Task: estimate the DFT (PBE) result for a (100) slab of lanthanum nickel silicide LaNiSi in I4<sub>1</sub>md (6.3 Å thick layer).
Answer: DOS within ~0.2 eV of E<sub>F</sub> 0.848 states/eV per atom

Q: What does PBE+D3(BJ) give for a neutral Te vacancy in PtTe2 in P-3m1 (27-atom cell)?
A: The average outward relaxation of the first-neighbor shell around the defect is 0.108 Å and the largest host-atom relaxation distance is 0.226 Å.

Q: What does DFT-LDA give for P replacing Si (site 1 of 3) in tin lead silicide Sn<sub>2</sub>Pb<sub>3</sub>Si<sub>3</sub> in P3m1 (dopant: P, 8.33%)?
A: The lattice parameter along the a axis is 4.375 Å, the cell parameter along the c axis is 14.41 Å, the average distance from the dopant site to its 4 nearest neighbors is 2.638 Å and the lattice volume change on a per-atom basis is 0.371 %.

Q: What does PET-OMat-S+D3(BJ) (machine-learned potential) give for Li2Sc2Te3Se in R3m?
A: The average volume per atom is 30 Å3/atom.

Task: estimate the MACE-MPA-0 (machine-learned potential) result for Au replacing Li in LiMg<sub>2</sub>Pt intermetallic in R-3m ((111)-oriented, in-plane biaxial strain of +2%, 1 of 8 sites doped).
Answer: ΔE<sub>sub</sub> -0.4 eV

Task: estimate the HSE06 hybrid DFT result for a sheet of Pd2PtSeS5.
Answer: calculated VBM–CBM gap 2.0 eV

When TiO2 (rutile, P42/mnm) is measured, the mean surface energy is 2.2 J/m² (calorimetry).
Q: What does PBEsol+U give for a (10-11) slab of titanium oxide TiO<sub>2</sub> in P6<sub>2</sub>22 (3.9 Å thick layer)?
A: The surface energy per unit area is 0.5 J m-2.

Task: estimate the DFT (PBE) result for a freestanding sheet of TiSSe (remark: doubtful).
Answer: WF 5.4 eV